Within r2SCAN meta-GGA, Au-197 Moessbauer spectrometry of strontium gold silicide Sr2AuSi [Amm2, #38] is found to have a Mössbauer quadrupole splitting of gold of -4.51 mm/s, an EFG tensor eigenvalue Vzz for Au of -42.4 ×10²¹ V/m² and a (Vxx − Vyy)/Vzz at the Au site of 0.06.
Ti4Mn3Al intermetallic [P4/mmm, #123] was studied in r²SCAN with spin–orbit coupling, where its MAE per unit volume equals -0.063 MJ/m³ and its E_MAE equals -0.015 meV per magnetic atom.